First-principles data

With r2SCAN, we obtain for the (021) face of brookite TiO2 an adsorption energy of H2O on a metal or metalloid ion of -1.16 eV, an adsorption energy of NH3 on a metal or metalloid ion of -1.25 eV and an adsorption energy of H2O on a metal or metalloid ion less that of NH3 of 0.09 eV.

With HSE06, we obtain for tetragonal radium nickel carbide (RaNiC2) [P4/nmm] a calculated least direct gap of 0.95 eV.

Calculations on the (112) face of tetragonal BaRhPdInPb [P4/nmm] with RPBE yield an adsorption energy of whole CO2 in RPBE of -0.89 eV.

Calculations on triclinic thulium hafnium oxide (Tm2Hf2O7) [P1] with HSE06 yield a static permittivity of 20.4.

Calculations on the (10-10) surface of Lu3CuSiS7 [P63] with r2SCAN yield a surface energy of 0.66 J/m2.

With an independent-particle absorption spectrum (r2SCAN+rVV10, shifted to G0W0's gap), we obtain for hexagonal Cd(OH)Cl [P6_3mc] (gap: G0W0, wavelength: 589, thickness: 500) a calculated height of the onset of absorption above the band gap of 0.46 eV, a refractive index at 589 nm of 1.80 and a birefringence at 589 nm of 0.014.

When SnO2 (rutile, P42/mnm) is measured, the band gap is 3.5 eV. With HSE06, we obtain for orthorhombic tin oxide (SnO2) [Pbcn] a calculated band gap of 3.07 eV.

Calculations on tetragonal MnFe4Hg intermetallic [P4/nmm] with r2SCAN yield a mean surface energy of the equilibrium shape of 0.95 J/m², a share of the equilibrium shape on its main form of face of 60 %, a flatness of the equilibrium shape of 3.05, an elongation of the equilibrium shape of 1, a sphericity of the equilibrium shape of 0.74 and a formation energy of a 5 nm particle of 0.198 eV per atom.

With r2SCAN+rVV10, we obtain for hexagonal strontium cadmium arsenide (SrCd2As2) [P6_3/mmc] a volume of 25.7 Å³/atom.

With r2SCAN, we obtain for the (110) surface of Nb6O [P42/mnm] a work function of 3.45 eV.

With r2SCAN, we obtain for TlMo3Se3 [P63/m] an energy of formation of -0.59 eV/atom.

Calculations on CuReN2 [P63/mmc] with r2SCAN yield a volume of 10.7 Å³/atom.

With r2SCAN, with faces that a learned potential relaxed and DFT didn't, we obtain for tetragonal Ca2NdCd2 intermetallic [P4/mbm] (face: (0 0 1)) a formation energy of a 5 nm particle, from slabs that a learned potential relaxed and DFT didn't of -0.043 eV per atom.

Calculations on orthorhombic Ti(SO4)(OH)2 [Pnma] with r2SCAN yield an energy of formation of -1.85 eV/atom.

Calculations on monoclinic praseodymium copper sulfide (PrCuS2) [P2_1/c] with r2SCAN+rVV10 yield an energy of formation of -1.62 eV/atom.

With r2SCAN, we obtain for the (131) surface of Sc4Hf2N5 [C2/m] a surface energy of 1.55 J/m2.